DFT results

1. In2AlSb3 (I-4m2): r2SCAN+rVV10 bulk modulus B 50 GPa